DFT results

compound	space group	functional	remark	hole self-trapping energy [eV]
rhombohedral AuAg3O2	R-3m	r2SCAN	no self-trapped carrier was found	0.00